RbBiCuBr₆ [P1] | r2SCAN+rVV10 shifted to the HSE06 gap | refractive index n for 589 nm light polarised at 48° to the c axis 1.81 | principal refractive index at 589 nm (28° from a) 2.14 | refractive index n for 589 nm light polarised at 42° to the c axis 2.22